{"formula": "interstitial H near the interface of nitrided SiO2 on Si0.75Ge0.25(110) strained to Si", "case": "within amorphous SiO2, 5.1 Å off interface 2, attached to 1 O in charge state q = +1, to 1 Si in charge state q = -1", "xc": "HISS", "remark": "one site in one model; its depth differs with its charge; the same calculation in HSE06 missed its lab check", "energy of the +1/-1 transition level relative to the valence-band edge of Si0.75Ge0.25 [eV]": 0.72}
{"formula": "a Si vacancy with added H near the interface of pseudomorphic Si0.75Ge0.25 on Si(001)", "case": "3.4 Å into the Si0.75Ge0.25 from interface 1", "xc": "HSE06", "remark": "one site in one model; this method missed its lab check", "energy of the 0/-1 transition level relative to the valence-band edge of Si0.75Ge0.25 [eV]": 0.39}